formula; symmetry; case; theory; remark; result
MgZnO2; P3m1; +2% biaxial strain in the (0001) plane; PET-OMat-S (machine-learned potential); -; "E(ε) − E(0) 5.576 meV per atom; average in-plane normal stress (+ tensile, − compressive) 3.498 GPa"
Mo2SSe3; No. 187; ε_biax = -1.5% in the (0001) plane; MACE-MPA-0+D3(BJ) (machine-learned potential); -; "E(ε) − E(0) 7.060 meV per atom; average in-plane normal stress (+ tensile, − compressive) -3.969 GPa"
Mn3Co4; No. 166; (0001) biaxial strain, ε∥ = -3%, ε⊥ = 0; MEAM (force field); -; "E(ε) − E(0) 28.76 meV per atom; average in-plane normal stress (+ tensile, − compressive) -14.54 GPa"
NiCu3; No. 65; (100) biaxial strain, ε∥ = +2.4%, ε⊥ = 0; PET-OMat-S (machine-learned potential); -; "E(ε) − E(0) 14.28 meV per atom; average in-plane normal stress (+ tensile, − compressive) 7.785 GPa"
LaYAl2O6; No. 121; ε_biax = +3% in the (100) plane; PET-OMAD-S (machine-learned potential); -; "E(ε) − E(0) 22.05 meV per atom; average in-plane normal stress (+ tensile, − compressive) 10.75 GPa"
CsAu; No. 221; -1.5% [111] uniaxial strain; PET-OMAD-S (machine-learned potential); -; "E(ε) − E(0) 0.706 meV per atom; uniaxial stress σ (positive in tension) -0.424 GPa"
SnGeSi4N8; No. 6; ε_biax = -1.5% in the (001) plane; PET-MAD-S 1.6 (machine-learned potential); -; "E(ε) − E(0) 6.098 meV per atom; average in-plane normal stress (+ tensile, − compressive) -5.506 GPa"
Al2PAs; R3m; +2.4% biaxial strain in the (0001) plane; PBE; -; "E(ε) − E(0) 12.62 meV per atom; average in-plane normal stress (+ tensile, − compressive) 3.710 GPa"
In6GaSb7; No. 160; ε_biax = +0.8% in the (0001) plane; PET-OMAD-S (machine-learned potential); -; "E(ε) − E(0) 1.160 meV per atom; average in-plane normal stress (+ tensile, − compressive) 0.699 GPa"
Pb2SSe; R-3m; -1.5% uniaxial strain along [1-100], other dimensions held; PBE; -; "E(ε) − E(0) 1.818 meV per atom; uniaxial stress σ (positive in tension) -1.344 GPa"
RbAuSe; No. 63; ε_biax = +3% in the (001) plane; r²SCAN; -; "E(ε) − E(0) 4.989 meV per atom; average in-plane normal stress (+ tensile, − compressive) 0.763 GPa"
MoCSi; I4mm; +1% biaxial strain in the (001) plane; PBEsol; doubtful; E(ε) − E(0) 2.503 meV per atom
Fe4Co3Ni; Im-3m; -1% uniaxial strain along [111]; MEAM (force field); -; "E(ε) − E(0) 1.363 meV per atom; uniaxial stress σ (positive in tension) -3.817 GPa"
antifluorite Li2Te; -; -3% [001] uniaxial strain; PBEsol; -; "E(ε) − E(0) 2.485 meV per atom; uniaxial stress σ (positive in tension) -1.171 GPa"
Mg2Zn3O5; No. 8; (001) biaxial strain, ε∥ = -1.5%, ε⊥ = 0; rigid-ion Morse (force field); -; "E(ε) − E(0) 5.211 meV per atom; average in-plane normal stress (+ tensile, − compressive) -4.868 GPa"
InGaN2; R3m; -3.6% biaxial strain in the (0001) plane, other dimensions held; PBE; -; "E(ε) − E(0) 40.74 meV per atom; average in-plane normal stress (+ tensile, − compressive) -13.92 GPa"
Mg5Zn2O7; I4/mmm; -1.2% uniaxial strain along [001]; SevenNet-l3i5 (machine-learned potential); -; "E(ε) − E(0) 0.868 meV per atom; uniaxial stress σ (positive in tension) -2.403 GPa"
Sc5Al3N8; No. 166; ε = -4.5% along [1-100], all other strain components zero; PBEsol; -; "E(ε) − E(0) 32.20 meV per atom; uniaxial stress σ (positive in tension) -23.31 GPa"
Li4NbO4; No. 87; +1% [100] uniaxial strain; MACE-MPA-0 (machine-learned potential); -; "E(ε) − E(0) 0.233 meV per atom; uniaxial stress σ (positive in tension) 0.673 GPa"
CsKTeCl6; No. 216; ε = +2% along [110], all other strain components zero; PBE; -; "E(ε) − E(0) -0.496 meV per atom; uniaxial stress σ (positive in tension) 0.200 GPa"
Pb2SiSe4; No. 14; +1% [001] uniaxial strain; PBE; -; "E(ε) − E(0) 0.142 meV per atom; uniaxial stress σ (positive in tension) 0.165 GPa"
TaNb2WRu2; No. 99; ε_biax = +1.5% in the (110) plane; SevenNet-l3i5 (machine-learned potential); -; "E(ε) − E(0) 5.198 meV per atom; average in-plane normal stress (+ tensile, − compressive) 3.279 GPa"
CaIrO3; Cmcm; +1.6% biaxial strain in the (001) plane, other dimensions held; PBEsol; doubtful; E(ε) − E(0) 6.910 meV per atom
In2BAlN4; No. 82; ε_biax = -1% in the (001) plane; r²SCAN; -; "E(ε) − E(0) 1.860 meV per atom; average in-plane normal stress (+ tensile, − compressive) -2.712 GPa"
Mo2S3Te; No. 187; ε_biax = -1% in the (0001) plane; MACE-MPA-0+D3(BJ) (machine-learned potential); -; "E(ε) − E(0) 3.273 meV per atom; average in-plane normal stress (+ tensile, − compressive) -2.844 GPa"
w-BN; P63mc; +1.5% biaxial strain in the (0001) plane; r²SCAN; -; "E(ε) − E(0) 8.497 meV per atom; average in-plane normal stress (+ tensile, − compressive) 15.39 GPa"
zircon-type YAsO4; No. 141; -0.8% [100] uniaxial strain; PBE; -; "E(ε) − E(0) 0.601 meV per atom; uniaxial stress σ (positive in tension) -1.553 GPa"
TiNbO4; No. 65; +1% [001] uniaxial strain; PET-OMat-S (machine-learned potential); -; "E(ε) − E(0) 1.038 meV per atom; uniaxial stress σ (positive in tension) 2.788 GPa"
Al2NP; No. 115; ε_biax = +1.6% in the (110) plane; PBE; -; "E(ε) − E(0) 4.476 meV per atom; average in-plane normal stress (+ tensile, − compressive) 2.891 GPa"
ZrCl4; P2/c; +1.5% shear strain between [010] and [001]; LDA; -; "E(ε) − E(0) 0.209 meV per atom; τ_shear 0.176 GPa"
CdZnSe2; No. 156; +1.5% shear, axes [1-100] and [0001]; Stillinger-Weber (force field); -; "E(ε) − E(0) 0.429 meV per atom; τ_shear 0.355 GPa"
InGaAsSb; No. 25; ε_biax = -1.6% in the (100) plane; PBEsol; -; "E(ε) − E(0) 5.123 meV per atom; average in-plane normal stress (+ tensile, − compressive) -1.746 GPa"